DFT-HSE06 run on gallium nitride (GaN), phosphorus–cadmium defect pair (P_N–Cd_Ga), charge 0, spin 1/2, about Cs symmetry, nucleus: Ga with 4 N at 1.92 to 1.96 Å, 5.04 Å from the atom with the most spin, mean of 2 alike (remark: rough, as it's sensitive to the k-mesh; the isotropic part lacks core polarization) finished: smallest-magnitude principal value of the ⁶⁹Ga hyperfine tensor = -7.91 MHz, ⁶⁹Ga principal hyperfine coupling constant (second largest in magnitude) = -12.1 MHz, principal value of A(⁶⁹Ga) with the greatest magnitude = -14.0 MHz
rev-vdW-DF2 run on atomic H on the Ni/Si-terminated NiSi(010) surface, axes b < a < c, the most weakly bound atom of an adsorbed layer of 10.4 H atoms/nm² (6 per cell), with the others left on the surface, most stable site finished: largest H-induced displacement of a host atom (all H atoms in the cell combined) = 0.14 angstrom, elastic energy stored in the cell's host lattice by all its hydrogen atoms = 0.35 eV
DFT-HSE06 run on Zn_Si substitutional defect near the amorphous SiO₂–amorphous InGaZnO₄ interface, model 2, interface 2, depth 1.9 Å into a-SiO₂, 4 oxygen neighbors (remark: one site in one model; a metastable level; includes a wider rearrangement of the stack; not converged with the cell's size; this method missed its lab check) finished: vertical charge transition level above the VBM of amorphous InGaZnO₄ (charge -1 → -2) = 3.18 eV, reorganization energy in the final charge state, q = -1 → -2 = 1.66 eV, vertical charge transition level above the VBM of amorphous InGaZnO₄ (charge -2 → -1) = 0.43 eV, reorganization energy in the final charge state, q = -2 → -1 = 1.09 eV, mass-weighted distortion ΔQ (-1/-2) = 4.2 amu^½ Å
RPBE run on 3-atom zinc cluster on the (0001) surface of cobalt, most stable cluster geometry obtained, surface reaction not included (remark: the same calculation in r2SCAN+rVV10 missed its lab check; a much lower form may have been missed) finished: cluster binding energy per atom vs. separated adatoms on the surface (positive = bound) = 0.05 eV, ΔE for detaching one adatom to infinite separation on the surface = 0.12 eV, formation energy per atom with respect to bulk metal = -0.23 eV, mean adsorption energy per atom relative to free atoms (positive = exothermic) = 0.97 eV
r2SCAN ΔSCF on r2SCAN+rVV10 geometries run on bare (110)-oriented tantalum surface, surface Ta atom (bonded to 2 H and 10 Ta, and to C of the adsorbate; 0.1 Å above the adsorbate-free surface's top heavy atom) beside reacted GaEt3 (split into C2H5Ga (on Ta), C2H5 (on Ta), C2H4 (on Ta) and H (on Ta)), adsorption density 0.81 nm⁻² (remark: its lab check passed, but had no case like this; other products may be lower) finished: Ta 4f7/2 binding energy (referenced to the Fermi level, calibrated to one measured line) = 22.14 eV, ΔE_B(Ta 4f7/2) relative to the substrate line = 0.57 eV, Ta 4f7/2 BE shift from the substrate line (initial-state part only) = 0.58 eV, final-state relaxation term in BE(Ta 4f7/2) − BE(substrate Ta 4f7/2) = -0.01 eV
optB86b-vdW on r2SCAN geometries run on W in Pm-3n, Rh migration by the vacancy mechanism, on W's site, paired with a vacancy of W (remark: the same calculation in r2SCAN missed its lab check on differences between solutes) finished: activation energy of diffusion with equilibrium vacancies = 6.48 eV, extrinsic diffusion activation energy (fixed vacancy concentration) = 2.87 eV
rev-vdW-DF2 run on N atom adsorbed on the clean Re(0001) surface, 0.95/nm² coverage finished: closest bonding distance of adsorbate N to surface Re = 1.96 angstrom
DFT-HSE06 run on an O vacancy with added H near the interface of Al2O3 on In0.5Ga0.5As(110), 0.3 Å into the amorphous Al2O3 from interface 1, the upper (110) face of In0.5Ga0.5As against Al2O3 (remark: one site in one model; the passivant doesn't stay bonded at the defect; its depth differs with its charge) finished: net spin moment, q = +1 = 0.00 Bohr magnetons, shortest bond length of the H atom, to O, charge state +1 = 0.970 angstrom, IAO charge on the hydrogen atom (q = +1) = 0.39 e
r2SCAN on HSE06 geometries run on ordered Hf₀.₅Zr₀.₅O₂ in Pc, no. 7, yttrium–aluminum defect pair (Y_Hf–Al_Hf), polar orthorhombic phase, Hf and Zr in alternate (001) planes, charge -1, spin 1/2, about C1 symmetry, nucleus: Zr with 7 O at 2.06 to 2.33 Å, 3.62 Å from the atom with the most spin (remark: this charge is never the stable one; the isotropic part is numerically unsure by about 3 MHz; the isotropic part lacks core polarization; in a test radical the isotropic part was over 25% off the all-electron value) finished: isotropic component of the ⁹¹Zr hyperfine tensor = 2.56 MHz
LAK on r2SCAN geometries run on In-Ga-Zn oxide (amorphous, 3:2:1 metal atomic ratio), In atom (bonded to 5 O; 3.66 Å from the defect) at an O vacancy with one H 3.5 Å away (charge -1; as H on metal; the missing O was bonded to 1 Ga and 3 Zn; the metals nearest to the vacant site are Zn at 1.5 Å, Ga at 1.7 Å, Zn at 2.0 Å, In at 3.3 Å and Ga at 3.5 Å) (remark: such values missed their lab check, which had only other elements; a learned potential made the glass; metals trap two of the electrons, and in HSE06 such forms are almost never as stable as charge +1) finished: nuclear quadrupole interaction constant C_Q(¹¹⁵In) = 55 MHz
DFT-HSE06 run on Hf-site Mg near the a-HfO₂/a-SiO₂ interface, interface 2, depth 0.2 Å into a-SiO₂, 7 oxygen neighbors (remark: one site in one model; a metastable level; not converged with the cell's size; this method missed its lab check) finished: E_t − E_v (-1/-2), a-HfO₂ = 0.84 eV, E_C − E_t (-1/-2, a-HfO₂) = 4.71 eV, E_t − E_v (-1/-2), a-SiO₂ = 1.31 eV, E_C − E_t (-1/-2, a-SiO₂) = 6.16 eV
TASK on r2SCAN geometries run on β-Ga2O3 (C2/m) with Ta on 2.5% of the Ga sites (9.5×10²⁰ cm⁻³), periodic array of neutral dopants, site beside 6 O, at the undoped r2SCAN lattice, site symmetry m, no spin-orbit coupling (remark: the same calculation in HSE06 missed its lab check) finished: E_F − E_V = 5.058 eV, absorption-edge blueshift = 1.010 eV, optical effective mass of the conduction electrons = 0.464 m₀, intraband plasma frequency = 1.68 eV